reaction TaCpN* + H* → TaN* + CpH* on N-terminated ε-TaN(10-11) by rev-vdW-DF2 (remark: this method missed its lab check; the saddle is only one stage's, and another may be higher; DFT didn't follow the whole path) => ETS − EIS, with the reactants adsorbed separately as the initial state 3.06 eV
monoclinic HfO2 (-111) surface after fluorination (18.3 × 10¹⁴ F atoms/cm²), C atom (bonded to 2 H, O and C; C-O 1.47 Å, C-C 1.50 Å; one of 3 alike) of intact adsorbed Si(OEt)4, adsorbed at a surface density of 0.76 × 10¹⁴ per cm² by HSE06 ΔSCF on r2SCAN+rVV10 geometries (remark: not checked against measurements; the surface is metastable, as it has a lower form; a bond of the surface opens) => C 1s binding energy shift relative to gas-phase Si(OC2H5)4 (C bonded to 2 H, O and C) 1.57 eV